Computed values

crystal  space group  case  theory  surface energy [J/m2]
AlFe$_4$Ge  P3m1, #156  (10$\bar{1}$3) surface  r2SCAN  1.65